Simulation summary

[rev-vdW-DF2 on r²SCAN+rVV10 geometries] amorphous CaMgSi₂O₆ network, reaction Si-O + HF → Si-F + H-O of one molecule with one Si-O bond, arithmetic mean across 2 typical bonds (remark: barely checked against measurements; a learned potential made the glass; probably about 0.2 eV too low, to judge by coupled cluster on molecules; the search is unsure in glasses with a metal; many such bonds gave no path; the molecule may have easier ways to react; includes the molecule's move from another atom, where it may react more easily): activation barrier (from the molecule's lowest state beside the bond) = 1.42 eV
[RPBE//r²SCAN+rVV10] GaN(0001) with 75 % Cl coverage relative to top-layer Ga, etch step *GaCl2 + *N + HF(g) + HF(g) → *GaCl2-F + *N-H + HF(g), where F is shared with Ga and Ga (HF splitting its H-F bond over GaCl2 and N, with a second HF as the proton's relay), periodic surface cell, 1.05 nm² in area (remark: not checked against measurements; a higher saddle may lie on the way; other bonds change too; the polar slab has an unscreened field; the product isn't quite the equation's; the saddle covers only a later part of the step; the saddle covers only part of the step): reverse barrier (from an intermediate) = 0.79 eV
[HSE06 on r²SCAN geometries] amorphous In-Ga-Zn oxide (In:Ga:Zn = 2:3:1), In atom (bonded to 6 O at 2.09 to 2.48 Å), defect-free, quenched sample 7 (remark: such values missed their lab check, which had only other elements; a learned potential made the glass): quadrupole coupling C_Q of ¹¹⁵In = 128 MHz
[r²SCAN with a full core hole] amorphous oxide with a metal composition of In:Ga:Zn = 1:4:1, O atom (neighbours Ga at 1.80 Å (which has 4 O), Ga at 1.92 Å (6 O), Ga at 1.93 Å (5 O)), quenched structure 2, no defects, broadening of 1 eV, energy axis shifted so the ZnO peak matches experiment (remark: such values missed their lab check; a learned potential made the glass): onset of the O K-edge absorption (where the cross-section reaches 0.25 Mb) = 532.77 eV, centroid of the O K-edge absorption (over 528 to 548 eV) = 539.39 eV, peak energy of the O K-edge absorption (1st of 3 peaks) = 535.0 eV, peak energy of the O K-edge absorption (2nd of 3 peaks) = 538.6 eV, peak energy of the O K-edge absorption (3rd of 3 peaks) = 540.4 eV
[RPBE] Rh(111)-supported Mg4 cluster, unreacted on the surface (remark: the same calculation in r2SCAN+rVV10 missed its lab check): energy of the heaped or upright form less the flat-lying form = 1.51 eV
[PBEsol] magnesium and germanium co-doped AlN, hexagonal BN-like polymorph with planarity enforced, 4.17% and 4.17% of cation sites respectively, σ = 0, single SQS configuration, Al₄₄Mg₂Ge₂N₄₈ (remark: not checked against measurements): energy relative to the wurtzite phase = 195.0 meV per formula unit
[r²SCAN on r²SCAN+rVV10 geometries] pristine hexagonal La₂O₃(0001), F atom (in C4F3; bonded to C; F-C 1.33 Å) of reacted hexafluorobutadiene (split into 3 × F (on La) and C4F3 (on La and O)), coverage 0.83 × 10¹⁴ cm⁻² (remark: other products may be lower): Bader charge of F (ground state) = -0.65 e
[ωB97M-V with measured sublimation enthalpies and rev-vdW-DF2's formation energy of the solid] net deposition reaction 5 TiF₄(gas) + 16 Si₂Cl₆(gas) = Ti₅Si₃(solid) + 19 SiCl₄(gas) + 10 SiCl₂F₂(gas) (remark: this method missed its lab check): reaction enthalpy at 298 K = -11.19 eV
[HSE06-D3(BJ)//r²SCAN+rVV10] Ge(110), with one H on each top Ge atom, etch step F2(g) → 2 F (together on the site's own Ge), with the surface's Ge-Ge and Ge-Ge parted, and Ge-Ge formed (the first reaction of F2 near the Ge-H end group's bond of (*Ge)(*GeH)2GeH), 1.36 nm² cell (remark: its k-points omit Γ, so the gap may be too wide): calculated gap of the thin slab with its surface states (before the step) = 2.47 eV, highest occupied level of the slab (before the step, relative to vacuum) = -5.13 eV, lowest unoccupied level of the slab (before the step, relative to vacuum) = -2.66 eV, calculated gap of the thin slab with its surface states (with the products adsorbed) = 1.75 eV
[r²SCAN+rVV10 on rev-vdW-DF2 geometries] bare AlN(10-10), ordered monolayer of the sulfonic acid C8H18O3S (R-SO3H → RSO3* + H*, R = octyl, H* on a surface anion), 2.59 molecules per nm², 2 per cell (remark: this kind of calculation missed its lab check; such changes were mostly too negative): change in work function on coating (the step in the vacuum level, with no band bending) = -0.29 eV
[r2SCAN] zinc-blende CdTe [F-43m], Cl on Te's site next to interstitial H, charge 0, Cs symmetry: mean distance from H to 2 Cd neighbours (for the defect's H, 64-site cell, one k-point) = 1.876 Å, mean distance from Cl to 2 Cd neighbours (for the defect's Cl, 64-site cell, one k-point) = 2.622 Å, net spin moment = 0 μB
[rev-vdW-DF2] β-Si3N4(0001) with 6.0 NH2 and 6.0 NH per nm², band of the scissor of NH2 bonded to Si (the lower in wavenumber of 2 such; one mode per cell) at the reacting site after the step N-H* + N-Hf(NH2)3* → (N)2Hf(NH2)2* + NH3 (earlier: HfCl4 binds at N-H and loses Cl as HCl, then NH3 replaces the grafted group's Cl with NH2, releasing HCl (three times)), 1.5 nm² cell (remark: not checked against measurements; the product may have lower forms): infrared intensity (per cell, field normal to the surface) = 21 km/mol
[HSE06 (relaxed in HSE06) + transition-state theory with r²SCAN prefactors] interstitial H in amorphous In-Zn oxide (In:Zn = 1:5), 150-atom sample no. 2 (remark: a learned potential made the glass; the activation energy is too high, to judge by measurements): log10 of the diffusivity's Arrhenius prefactor in cm²/s (charge +1, 100 to 400 °C) = -1.0
[G0W0@ωB97X-D3(BJ)//ωB97X-D3(BJ)] gaseous Zn(dmp)2, name: bis(3-dimethylaminopropyl)zinc (remark: not checked against measurements): binding energy of occupied level 14 (counted from the highest, with levels of like energy grouped) = 14.2 eV, binding energy of occupied level 15 (counted from the highest, with levels of like energy grouped) = 14.4 eV, binding energy of occupied level 16 (counted from the highest, with levels of like energy grouped) = 14.4 eV, binding energy of occupied level 17 (counted from the highest, with levels of like energy grouped) = 14.8 eV, binding energy of occupied level 18 (counted from the highest, with levels of like energy grouped) = 14.8 eV, binding energy of occupied level 19 (counted from the highest, with levels of like energy grouped) = 15.6 eV
[DD-RSH-CAM] cubic BAs [F-43m], K on B's site (remark: not converged with the cell's size; unreliable, as a larger cell changes the relaxation energy greatly): relaxation energy (hole capture at charge -1) = 0.21 eV, mean phonon energy (hole capture at charge -1) = 40 meV
[r²SCAN on r²SCAN+rVV10 geometries] clean InP(110) surface, F atom (bonded to Mo; one of 6 alike) of intact adsorbed MoF6, coverage 0.68 × 10¹⁴ cm⁻²: Bader charge of F (ground state) = -0.53 e, range of the initial-state F 1s shifts over the like atoms (highest less lowest) = 0.44 eV
[harmonic transition-state theory on r²SCAN+rVV10//rev-vdW-DF2] the reaction Co(CH2CHCH2)(CO)3* → Co(CH2CHCH2)(CO)2* + CO* on Si-terminated CoSi2(111) precovered with 6.1 Co per nm², 1.49 nm² cell (remark: the same calculation in rev-vdW-DF2 missed its lab check on clean surfaces' barriers; a bond is so stretched that an adsorbate may be little more than its pieces; may include the slab's own magnetism; the barrier may be far too high, as the path may not begin at the reactant's lowest pose; may be too fast, as any rise to the separated fragments isn't counted): log10 of the forward rate constant in s⁻¹ (200 °C) = 3.7, log10 of the forward rate constant in s⁻¹ (300 °C) = 5.2, log10 of the forward rate constant in s⁻¹ (400 °C) = 6.3
[DD-r²SCAN] monoclinic zirconia [P2₁/c], tantalum substitutional on zirconium adjacent to a scandium substitutional on zirconium, global-minimum configuration found for each charge state (remark: the supercell may bias an open shell's anisotropy; not checked against measurements): slope of the formation energy with tensile biaxial strain in the (001) plane (charge +1, Fermi level at the valence band top) = 92 meV/%, slope of the formation energy with tensile strain under uniaxial stress along [100] (charge +1, Fermi level at the valence band top) = 51 meV/%
[HSE06 on r²SCAN geometries] a-InGaO (In:Ga = 2:1), O atom (bonded to 4 In at 2.11 to 2.26 Å), defect-free, melt-quenched sample 8 (remark: such values missed their lab check; a learned potential made the glass): quadrupole coupling C_Q of ¹⁷O = -2.56 MHz
[rev-vdW-DF2//r²SCAN+rVV10] clean Si(001)-(2×1) surface, reaction SnH4(g) → SnH3* + H* (dissociative adsorption) at the two atoms of one dimer (bare Ge and bare Ge), slab model with a 2.36 nm² lateral cell (remark: r2SCAN+rVV10 missed its lab check on barriers): activation barrier (from the adsorbed state) = 0.35 eV
[transition-state theory on r²SCAN+rVV10] amorphous Hf₂Si₂O₅N₂ network, reaction Si-N + H2 → Si-H + H-N of one molecule with one Si-N bond, one bond of length 1.78 Å, chosen for low product energy, between the attacked Si (bound to 3 O and 1 N) and the departing N (bound to 3 Si, at 116° and 120° to the bond) (remark: not checked against measurements; a learned potential made the glass; no tunnelling or back reaction): log10 of the prefactor in s⁻¹ (including the zero-point term, 25 °C) = 12.9, log10 of the prefactor in s⁻¹ (including the zero-point term, 400 °C) = 12.5, log10 of the prefactor in s⁻¹ (including the zero-point term, 900 °C) = 12.3
[r2SCAN] SrO (strontium oxide) [Fm3̄m], (211) surface plane, 15.8 Å slab with stepped termination, surface cell a = 7.30 Å, b = 8.94 Å, outermost Sr site (remark: may depend on the slab's thickness): Bader charge = 1.47 e, shortest Sr-O distance = 2.256 Å
[PBEsol] perovskite (BaTiO₃)_8 containing 1 Ba-site Y and 1 Ti-site Al, a single stress-free quasirandom cell with Cm symmetry, pseudocubic lattice constants a ≤ b ≤ c (remark: the same calculation in PBEsol on the r2SCAN+rVV10 structure missed its lab check): optical permittivity along a = 6.01, optical permittivity along b = 6.01, optical permittivity along c = 5.65
[r²SCAN+rVV10] a shorted capacitor of tetragonal (P4mm) PbTiO3 (001) between Ag(001) electrodes, 16 cation planes thick, ending in TiO2 below and PbO above, fcc Ag strained to fit the film, abrupt single-domain model, polarized toward the top interface, planes counted from the interface that the polarization points away from (remark: not checked against measurements; the electrode is strained by up to 5.0%): mean cation Bader charge in cation plane 1 = 2.24 e, mean cation Bader charge in cation plane 2 = 1.44 e, mean cation Bader charge in cation plane 3 = 2.30 e, mean cation Bader charge in cation plane 4 = 1.43 e, mean cation Bader charge in cation plane 5 = 2.30 e, mean cation Bader charge in cation plane 6 = 1.43 e